First-principles data

Compound & Functional & Energy from the start [eV] \\
\hline
Si: silicon with 2 Si added, in charge state +2, structure 534862 & PBEsol & -0.54 \\
HfO2: monoclinic HfO2 with 1 F, 3 O and 1 Si added, and 1 Hf removed, in charge state −1, structure 467b0a & r2SCAN meta-GGA & -0.10 \\